Simulation summary

When the reaction NH3(g) → NH2* + H* (dissociative adsorption; NH2 goes to the Ga rest atom and H to the Ga adatom) at an adatom and the nearest rest atom (bare Ga and bare Ga) on clean GaN(0001) 2x2, Ga adatom model (surface supercell of 1.05 nm²) is calculated with HSE06-D3(BJ)//r2SCAN+rVV10 (remark: not checked against measurements), the adsorption energy before reaction (negative if bound) is -1.86 eV and the reaction energy (from the separated reactants to the product) is -1.35 eV.

When a surface Hf atom (bonded to 6 O, and to F of the adsorbate; 0.8 Å below the adsorbate-free surface's top heavy atom) beside the adsorbed product of the step MoF6 → MoF5* + F* on bare monoclinic HfO2(-111) (coverage 0.76 per nm²) is calculated with r2SCAN+rVV10 (remark: the product may have lower forms), the shortest bond length Hf-O is 1.95 Å, the longest bond length Hf-O is 2.33 Å and the bond length Hf-F (to the adsorbate) is 2.35 Å.

When O vacancy in the vicinity of the a-InGaZn₄O₇/a-Al₂O₃ interface (1.4 Å into the amorphous InGaZn4O7 from interface 2, total charge +2, reaction: H in the O vacancy + H on a nearby anion → the vacancy + H2) is calculated with HISS + transition-state theory with a kT/h prefactor (remark: one path at one site in one model; not checked against measurements), the log10 of the zero-point-corrected forward rate per second (at 125 °C) is 1.5, the log10 of the zero-point-corrected forward rate per second (at 400 °C) is 6.4, the log10 of the zero-point-corrected reverse rate per second (at 125 °C) is 7.6 and the log10 of the zero-point-corrected reverse rate per second (at 400 °C) is 10.0.

When gaseous FeI (name: iron monoiodide) is calculated with ωB97X-D3(BJ) (remark: a ground state's spin is unsure), the Hirshfeld charge on the Fe atom is 0.26 e, the Hirshfeld charge on the I atom is -0.26 e, the Hirshfeld spin population on the Fe atom is 4.75 and the Hirshfeld spin population on the I atom is 0.25.